First-principles data

According to DFT (r2SCAN), a neutral Cu-site vacancy (V_Cu) in CuAlF₆ (R-3, rhombohedral) (supercell of 32 atoms) has a R(589 nm) of 11.87 %, a n at 589 nm of 1.822, an Im(ñ) at 589 nm of 0.553, a n at 193 nm of 1.088 and an Im(ñ) at 193 nm of 0.039. According to hybrid DFT (HSE06), LaYSc₂Cu₄O₈ (C2/m, monoclinic) has a computed energy band gap of 3.7 eV. At the DFT (PBEsol) level, N substituting for O in a sheet of H2P2ZrO6 (1 in 18) shows a total spin magnetic moment of the cell of 1 Bohr magnetons and a maximum site-projected spin moment of 0.498 Bohr magnetons. At the DFT (r2SCAN) level, a (001) film of Fe3Co4 (about 10 Å thick ({100} on the underlying cubic axes), with Pd for the outermost Co) shows a workfunction of 4.8 eV. According to DFT (r2SCAN), Ga at the Zn position (Ga_Zn) in BaMgZn₂Al₂ (P-3m1, trigonal) (1/8 substitution) has a substitutional energy of -0.2 eV. At the hybrid DFT (HSE06) level, MnCrIr₆ (P-6m2, hexagonal) shows a computed energy band gap of 0.0 eV. According to DFT (r2SCAN), F at the S position (F_S) (next to 2 Hf and 1 Zr) in a sheet of HfZrS₂Se₂ (1/12 substitution) has a unit-cell edge length a of 3.702 angstrom, a lattice constant b of 12.86 angstrom, a vertical distance between the top and bottom atoms of 3.185 angstrom, a mean dopant–neighbour distance over the 3 closest atoms of 2.369 angstrom and a relative change in area per atom of -1.270 %. At the DFT (r2SCAN) level, Fe₆Co₃Pt₄Ni₃ (Cmmm, orthorhombic) shows an electronic density of states near the Fermi level (within about 0.4 eV) of 0.592 states/eV per atom, a spin polarisation in the vicinity of the Fermi level of -59.30 % and a maximum site-projected spin moment of 3.219 Bohr magnetons. According to hybrid DFT (HSE06), PbCd₃SeS₃ (Cm, monoclinic) has a Debye temperature (elastic) of 162.6 K. According to r2SCAN+D4+SOC, the (100) surface of BaLaBi (I4/mmm) (9.9 Å film) has a computed energy band gap of 0.0 eV. At the MACE-MPA-0 (machine-learned potential) level, a neutral Ag-site vacancy (V_Ag) (6-fold site) in LaAg₅ (F-43m, cubic) (La-rich limit, 24-atom supercell) shows a defect formation energy of 0.4 eV. According to HSE12s, Sc5GeSe3S2 (Cm) has an electronic density of states near the Fermi level (within about 0.4 eV) of 0.188 states/eV per atom and a mixing energy relative to Sc₅GeSe₅ and Sc₅GeS₅ in the C2/m structure of 6.884 meV/atom. According to hybrid DFT (HSE06), CdTiN₂ (Pna2₁, orthorhombic) has a mean atomic volume of 14 A^3/atom. According to hybrid DFT (HSE06), Pt₃In₈Ga (Pm-3m, cubic) (remark: doubtful: it includes the strain energy of another functional's geometry) has an E_f of -0.5 eV atom⁻¹. At the r2SCAN+SOC level, BaMg₄Pd (Pmma, orthorhombic) shows an electronic density of states near the Fermi level (within about 0.4 eV) of 0.567 states/eV per atom. According to hybrid DFT (HSE06), Al at the Ge position (Al_Ge) in pyrochlore Lu₂Ge₂O₇ (Fd-3m, cubic) (1/8 substitution) has a substitutional energy of -0.5 eV.